First-principles data

formula, space group, case, method, remark, result
Al-site Mg near the a-Al2O3/a-InGa3Zn2O8 interface, -, "d = 0.0 Å from interface 1 into a-InGa3Zn2O8, local coordination 5 × O", HISS, one site in one model; involves a charge at which the stack's own anions bond to each other; the same calculation in HSE06 missed its lab check, transition level above valence band of amorphous InGa3Zn2O8 (+1/-1) 1.45 eV
alpha-cristobalite SiO2 (101) surface carrying 4.9 × 10¹⁴ single silanols/cm², -, "band of the C-H stretch of CH3 bonded to N (2 modes per cell) at the reacting site after the step O-HfCl3* + Me2NNH2 → O-HfCl2(NHNMe2)* + HCl (earlier: HfCl4 binds at O-H and loses Cl as HCl), 1.6 nm² per periodic cell", r2SCAN+rVV10, not checked against measurements; the product may have lower forms, "infrared intensity (per cell, field normal to the surface) 2.7 km/mol"
bare Al(111) substrate, -, "ordered monolayer of the thiol C11H24OS (R-SH → RS* + ½ H2, R = 11-hydroxyundecyl), 1-molecule cell, 4.84 molecules/nm²", rev-vdW-DF2, -, number of gauche bonds in the tails 0 per cell; mean number of bonds to the surface 2 per molecule; mean bond length from the molecule's S to the surface's Al 2.45 Å
2H-WSe2, P63/mmc, "Cl on Se's site next to a vacancy of Se, 2H polytype, at the measured lattice, charge +1, C3v symmetry, atom: the defect's Cl, with 3 W as neighbours", DFT (r2SCAN), -, "single-atom (Einstein) wavenumber (stiffest axis, with all other atoms held) 293 cm-1; single-atom (Einstein) wavenumber (middle axis, with all other atoms held) 283 cm-1; single-atom (Einstein) wavenumber (softest axis, with all other atoms held) 281 cm-1"
"β-Si3N4(0001) (NH2: 6.0 nm⁻², NH: 6.0 nm⁻²)", -, "band of the C-C stretch of CH bonded to two C and Ru (mixed with the bend of CH bonded to two C and Ru; 2 modes per cell) at the reacting site after the step N-H* + Ru(EtCp)(dmpd) → N-Ru(EtCp)* + Hdmpd (dmpd = 2,4-dimethylpentadienyl), 1.5 nm² per periodic cell", rev-vdW-DF2, not checked against measurements; the product may have lower forms, "infrared intensity (per cell, field normal to the surface) 0.3 km/mol"
C2H5 adsorbate on Ir(100), -, -, r2SCAN+rVV10//rev-vdW-DF2, the same calculation in rev-vdW-DF2 missed its lab check, formation energy (against CH4(g) and H2(g)) 0.60 eV
near-interface B_Si–H complex in HfO2/SiO2/Si0.75Ge0.25(001) with Si0.75Ge0.25 strained to Si, -, "0.0 Å into the Si0.75Ge0.25 from interface 1, its upper (001) face against SiO2", TASK, one site in one model; shallow levels aren't counted, stable charge across the gap of Si0.75Ge0.25 0.00 e
solid Zr(C11H23N2)(C5Me5)Cl2 (C11H23N2 has SMILES CCN=C([N-]C(C)(C)C)C(C)(C)C), -, "molecular crystal, space group P21/c, 8 formula units per primitive cell, an ordered model of a disordered crystal", rev-vdW-DF2, -, density 1.398 g/cm³; lattice constant along the unique axis 18.595 Å
gaseous YCp2(SiH3)⁻, -, "doublet, anion of: bis(cyclopentadienyl)(silyl)yttrium", ωB97X-D3(BJ), -, shortest Y-C distance (center to ligand) 2.606 Å; longest Y-C distance (center to ligand) 2.669 Å; Y-Si distance 2.899 Å; Cp-Y-Cp angle 132 degrees; smallest Cp-Y-Si angle 104 degrees; largest Cp-Y-Si angle 105 degrees
bare CuO(111) surface, -, "reaction CuCl2(PMe3)2* + 2 H* (on O) → Cu vacancy holding 2 H + CuCl2(PMe3)2(g) at a top Cu atom (originally bonded to 3 O), 1.39 nm² slab cell", RPBE//r2SCAN+rVV10, "not checked against measurements; a state is an ion pair, not a neutral adsorbed molecule; a state may be metastable; an electron also moves, which the equation doesn't show; another spin state is close in energy; its electronic state is in doubt; r2SCAN+rVV10 distorts this crystal's cell", desorption energy of the etch product 0.65 eV
a single Sn adatom at a close-packed step of Mo(110), -, -, transition-state theory on RPBE with r2SCAN+rVV10's prefactor, the same calculation in r2SCAN+rVV10 missed its lab check on barriers, rate per path of hopping along the step's foot (25 °C) 4e+06 s⁻¹; rate per path of hopping along the step's foot (100 °C) 5.5e+07 s⁻¹; rate per path of hopping along the step's foot (250 °C) 1.1e+09 s⁻¹; rate per path of hopping along the step's foot (400 °C) 5.8e+09 s⁻¹
dissociation of adsorbed CH3N(CH3)NH into adsorbed CH3N(CH2)NH and H on Pt(111), -, -, harmonic transition-state theory on optB88-vdW//rev-vdW-DF2, "the same calculation in rev-vdW-DF2 missed its lab check on barriers; the barrier may be too low, as DFT didn't follow the whole path", "log10 of the forward rate constant in s⁻¹ (200 °C) 6.3; log10 of the forward rate constant in s⁻¹ (300 °C) 7.8; log10 of the forward rate constant in s⁻¹ (400 °C) 8.9; log10 of the backward rate constant in s⁻¹ (300 °C, per site at unit coverages) 7.9"
"amorphous multicomponent oxide with In, Ga and Zn cations in a mole ratio of 1:1:2", -, "In atom (bonded to 5 O; 2.78 Å from the defect) at interstitial H (charge +1; as a hydroxyl; nearest metals Zn at 2.4 Å, Zn at 2.6 Å, Ga at 2.6 Å, In at 2.8 Å and Ga at 2.8 Å)", DFT (r2SCAN), "such values missed their lab check, which had only other elements; a learned potential made the glass", quadrupole coupling C_Q of ¹¹⁵In -201 MHz; field-gradient asymmetry η 0.69
In-Zn-O in the amorphous phase (In:Zn at. ratio 1:1), -, "O atom (bonded to 2 In and 2 Zn; 3.09 Å from the defect) at an O vacancy holding two H (charge 0; as two H on metals; the missing O was bonded to 2 In and 2 Zn; nearest metals Zn at 2.0 Å, In at 2.1 Å, Zn at 2.5 Å, In at 2.7 Å and In at 3.4 Å)", HSE06 on r2SCAN geometries, such values missed their lab check; a learned potential made the glass; the structure isn't a minimum in HSE06, quadrupole coupling C_Q of ¹⁷O 3.26 MHz
gaseous c-C4H6F2, -, "name: 1,1-difluorocyclobutane", G0W0@ωB97X-D3(BJ)//ωB97X-D3(BJ), not checked against measurements, "binding energy of occupied level 13 (counted from the highest, with levels of like energy grouped) 22.2 eV; binding energy of occupied level 14 (counted from the highest, with levels of like energy grouped) 22.7 eV; binding energy of occupied level 15 (counted from the highest, with levels of like energy grouped) 27.2 eV; binding energy of occupied level 16 (counted from the highest, with levels of like energy grouped) 37.1 eV; binding energy of occupied level 17 (counted from the highest, with levels of like energy grouped) 38.9 eV"
In-Zn-O in the amorphous phase (In:Zn at. ratio 5:1), -, "O atom (neighbours Zn at 2.00 Å (which has 4 O), In at 2.11 Å (5 O), In at 2.19 Å (6 O), In at 2.41 Å (5 O); 3.24 Å from the defect) at an O vacancy (charge 0; the missing O was bonded to 3 In; nearest metals In at 1.7 Å, In at 1.8 Å, In at 2.1 Å, In at 3.5 Å and In at 3.8 Å)", LAK with a full core hole on r2SCAN geometries, such values missed their lab check; a learned potential made the glass; it may ionize in a larger cell, shift of the onset of the O K-edge absorption (relative to the same atom without the defect) 0.06 eV; shift of the centroid of the O K-edge absorption (relative to the same atom without the defect) 0.04 eV